PBEsol ΔSCF on r2SCAN+rVV10 geometries run on fluorinated monoclinic HfO2(-111), with 18.3 F per nm², C atom (bonded to H and 2 C; one of 5 alike) of intact adsorbed aniline, coverage 0.76 per nm² (remark: its lab check passed, but had no case like this; the surface is metastable, as it has a lower form; a bond of the surface opens) finished: binding energy E_b of the carbon 1s level with respect to the vacuum level of the surface without adsorbates (calibrated to one measured line) = 290.76 eV
RPBE ΔSCF on r2SCAN+rVV10 geometries run on adsorbate-free Mo (110) facet, N atom (bonded to 2 C and Ta; one of 2 alike) of intact adsorbed Ta(NMe2)5, 0.89 nm⁻² coverage (remark: its lab check passed, but had no case like this; partly dissociated, with a bond stretched by over 18%; at best metastable, as a reacted form is lower; the hole is probably overscreened in this small cell; a charge-transfer final state, so the main line may lie higher) finished: E_B(N 1s) (E_F = 0, calibrated to one experimental line) = 397.99 eV
transition-state theory on rev-vdW-DF2//r2SCAN+rVV10 run on bare (111) face of copper, reaction [C4H9S]* + MoO2Cl2 → Cl* + [C4H9S]MoO2Cl at a full inhibitor layer of butanethiol (bound by BuSH → C4H9S* + ½ H2; 6.1 per nm²), 1.48 nm² supercell, gas pressure 10 Pa (remark: not checked against measurements; a lower path may exist; from a constrained structure, not a true saddle; with estimated vibrations) finished: k_B T² d ln k/dT for the reaction from the adsorbed state at 400 °C = 2.28 eV, decadic logarithm of the rate coefficient in s⁻¹ for reaction out of the adsorbed state at 400 °C = -4.9, log10 of the reactive sticking probability at 400 °C = -18.6
harmonic transition-state theory on rev-vdW-DF2 run on reaction AlH3(N(CH3)3)* → AlH2(N(CH3)3)* + H* on Ru(0001) precovered with 13.8 Al per nm², supercell area of 1.02 nm² (remark: this method missed its lab check on clean surfaces' barriers; an adsorbed state may be short-lived; the surface itself rearranges; no saddle, as the path falls straight to the products; may be too fast, as any rise to the separated fragments isn't counted; further bonds break past the saddle) finished: log10 of the forward rate constant in s⁻¹ at 200 °C = 13.0, log10 of the forward rate constant in s⁻¹ at 300 °C = 13.1, log10 of the forward rate constant in s⁻¹ at 400 °C = 13.1
PBE0-D3(BJ)//ωB97X-D3(BJ) run on gaseous SiI2, name: diiodosilylene finished: vertical ionization energy = 8.80 eV, AIE = 8.57 eV
RPA@PBEsol//r2SCAN+rVV10 run on Si₀.₅Ge₀.₅(100)-(2×1), one Cl on each dimer atom, with 1.6 Cl nm⁻² subsequently substituted by F, reaction Cl(surface) + HF(g) → F(surface) + HCl(g), 1.23 nm² supercell (remark: r2SCAN+rVV10 missed its lab check on metals; one random arrangement of the alloy) finished: coverage-averaged reaction energy, 0 → this coverage = -0.14 eV
RPBE//r2SCAN+rVV10 run on CoCl₂ in its bulk form (R-3m), etch reaction CoCl2(s) + 2 pyridine(g) → CoCl2(py)2(g) (py = pyridine) (remark: only r2SCAN+rVV10 has a lab check's verdict) finished: ΔE_overall per atom removed = -0.96 eV
transition-state theory on HSE06-D3(BJ)//r2SCAN+rVV10 run on otherwise clean GaAs(110), reaction PH3(g) + CH3* → PH2* + CH4(g) (exchange with a surface group; the molecule's H atom bonds to the surface group's C atom, and the rest of the molecule stays on the surface) at a surface Ga atom, a neighbouring As bears H, 1.35 nm² cell (remark: not checked against measurements) finished: log10 of the rate in s⁻¹ per unoccupied site for gas-phase reactant at 1 Torr crossing the barrier at 400 °C = 0.2, log10 of the rate in s⁻¹ per unoccupied site for gas-phase reactant at 1 Torr crossing the barrier at 550 °C = 0.6, log10 of the rate in s⁻¹ per unoccupied site for gas-phase reactant at 1 Torr crossing the barrier at 700 °C = 0.8, log10 of the rate constant in s⁻¹ from the adsorbed state at 400 °C = 3.2, log10 of the rate constant in s⁻¹ from the adsorbed state at 550 °C = 4.8, log10 of the rate constant in s⁻¹ from the adsorbed state at 700 °C = 5.9
ωB97M-V//r2SCAN+rVV10 run on a-Al₂O₃ with an OH site density of 7.2 sites/nm², reaction [C2H3O2]* + Mo(cht)(CO)3 → [C2H3O2]Mo(cht)(CO)2* + CO (Mo(cht)(CO)3 = tricarbonyl(cycloheptatriene)molybdenum) at a full inhibitor layer of acetic acid (bound by AcOH + OH* → C2H3O2* + H2O; 5.4 per nm²), surface cell area 1.11 nm² (remark: not checked against measurements; one patch of a glass that a learned potential made; the reference layer relaxed to a lower form; the slab has a lower form) finished: reaction energy with the products still adsorbed, referenced to the separated reactants = 0.29 eV, reaction energy from the separated reactants to the separated products = 0.55 eV
LAK ΔSCF on r2SCAN geometries run on amorphous InGaZnO4 of low density (5.24 g/cm³), hydroxyl's O at interstitial H (charge +1) (remark: a learned potential made the glass; without the cell's charged background, about 0.2 eV higher per unit of positive charge; some sites aren't minima in HSE06; some sites include a lasting rearrangement of the glass) finished: O 1s core-level binding energy shift relative to the O average in the defect-free film, averaged over the 3 sites bonded to 1 In and 1 Ga = 1.77 eV, average O 1s binding energy shift of the 3 O atoms coordinated by 1 In, 1 Ga and 1 Zn, with respect to the O average in the defect-free film = 2.14 eV, O 1s core-level binding energy shift relative to the O average in the defect-free film, averaged over the 3 sites bonded to 1 In and 2 Zn = 2.20 eV
ωB97M-V//ωB97X-D3(BJ) run on gaseous Mo(O)H, name: hydridooxomolybdenum (remark: not checked against measurements) finished: vertical ionization energy = 8.03 eV, AIE = 7.86 eV, E(neutral) − E(anion) with both at the neutral equilibrium geometry = 1.09 eV
DFT-HSE06 run on rutile SnO2 (P42/mnm), W on Sn's site, charge +2 finished: on-site force constant of W along the softest direction = 28.6 eV/Å², intermediate principal value of the onsite force-constant tensor Φ_ii of the tungsten atom = 32.6 eV/Å², W self-force constant along the stiffest principal axis = 44.2 eV/Å²
RPBE-D3//r2SCAN+rVV10 run on SiMe2(NMe2)2 adsorbed on β-Si3N4(0001) with 6.0 NH2 and 6.0 NH per nm², coverage 0.67 per nm², intact (remark: not checked against measurements) finished: adsorbate binding energy E_b (more negative = stronger binding) = -0.64 eV
r2SCAN + a Boltzmann size-effect model run on D022 Al₃Hf (I4/mmm), D0_22 structure, (001) single crystal, transport along [100], fully diffuse surface scattering (p = 0) (remark: not checked against measurements; its bulk resistivity comes from a calculation that missed its lab check) finished: ρ_film (5 nm, 295 K) = 20.7 μΩ-cm, ρ_film (10 nm, 295 K) = 15.2 μΩ-cm, ρ_film (20 nm, 295 K) = 12.2 μΩ-cm
dielectric-dependent range-separated hybrid r2SCAN run on Li interstitial inside the layer of free-standing monolayer 2H-MoTe₂ finished: stable defect charge q (E_F = midgap) = 0.00 e, highest thermodynamically stable charge state = 1 e, q_min (stable charge states) = -1 e
rev-vdW-DF2 run on NH₂-terminated α-cristobalite SiO₂(101) (4.9 NH₂/nm²), band of the free N-H stretch of weakly hydrogen-bonded NH2 bonded to Hf and Si (one mode per cell) at the reacting site after the step N-H* + Hf(NEtMe)4 → N-Hf(NEtMe)3* + HNEtMe, 1.6 nm² surface cell (remark: one of several forms of this termination; the product may have lower forms) finished: mean internuclear distance r of the bonds taking part in the stretch = 1.030 Å
collision theory for hard spheres 5 Å across run on the gas-phase oxidative addition IrCp + H2 → IrH2Cp (remark: not checked against measurements; no saddle was found, and the real rate may be far lower; needs a change of spin, so may be far slower; may be far slower at low pressure) finished: singlet-channel upper bound on log₁₀[k_∞(100 °C)/(cm³ molecule⁻¹ s⁻¹)] = -8.8, singlet-channel upper bound on log₁₀[k_∞(200 °C)/(cm³ molecule⁻¹ s⁻¹)] = -8.8, singlet-channel upper bound on log₁₀[k_∞(300 °C)/(cm³ molecule⁻¹ s⁻¹)] = -8.7, singlet-channel upper bound on log₁₀[k_∞(400 °C)/(cm³ molecule⁻¹ s⁻¹)] = -8.7
r2SCAN-D4//ωB97X-D3(BJ) run on gas-phase dissociative ionization e⁻ + GeCl3(OEt) → GeCl2(OEt) + Cl⁺ + 2 e⁻ (remark: not checked against measurements) finished: thermodynamic energy threshold E_thr at 0 K = 16.81 eV
B3LYP-D4/C-PCM run on second intermediate (IM2) in Si-N bond cleavage by HF(aq) in silicon nitride modeled as the cluster Si(NH₂)(OH)₂-N(SiH₃)₂, 3 further explicit waters, etchant at 1 mol/L, associative path; at this point: adduct finished: Si–N_LG distance (LG: leaving group) = 1.983 Å, length of the new Si-F bond = 1.646 Å, angle θ between the newly formed bond and the bond to the leaving group (LG) = 86 deg
r2SCAN on r2SCAN+rVV10 geometries run on slab model of the tetragonal ZrO₂ (110) surface (P42/nmc, free-standing, 2 cation layers), orientation given for a 3.6 × 3.6 × 5.2 Å bulk cell, each surface carrying 2 adsorbed H₂O per 26 Å² (remark: not checked against measurements) finished: energy measured from the monoclinic (P21/c) bulk and a reservoir of free H₂O at 0 K = -121.6 meV per cation, energy of the parent bulk crystal relative to the bulk monoclinic (P21/c) phase = 79.8 meV per cation
ωB97M-V/SMD//B3LYP-D4 run on TS2 structure on the Ga–Sb cleavage pathway of GaCl₂(H₂O)-SbH₂ (a molecular model of GaSb) reacting with HBr in water, 3 further explicit waters, etchant at 1 mol/L, its parts already together, a path on which the metal first binds the new group; at this point: H transfer finished: Ga–Sb(leaving group) Wiberg bond index = 0.85, intrinsic atomic orbital partial charge on the central gallium atom = 0.52 e, IAO atomic charge on the departing Sb atom = 0.55 e
r2SCAN+rVV10//rev-vdW-DF2 run on adsorbed CCCCC on the Ru/Si-terminated (110) surface of CsCl-type RuSi (remark: the same calculation in rev-vdW-DF2 missed its lab check) finished: reaction energy of formation from gaseous CH₄ and gaseous H₂ = 11.24 eV
DFT-r2SCAN run on TiSi₂ (titanium disilicide) (Fddd), unsupported Ø 0.56 nm nanowire with [001] axial orientation, made, a < b < c setting, 15 atoms per wire unit cell, composition Ti₅Si₁₀ (remark: this method missed its lab check on elements' work functions; partly reconstructed from the ideal cut; magnetic here, unlike the bulk, perhaps spuriously; counted from a Fermi level inside its gap) finished: electron work function = 4.23 eV
r2SCAN-D4//ωB97X-D3(BJ) run on electron-impact ion-pair formation from gas-phase WO₂(OH)₂ giving WO(OH)₂⁺ and O⁻ (remark: not checked against measurements) finished: thermodynamic energy threshold E_thr at 0 K = 13.54 eV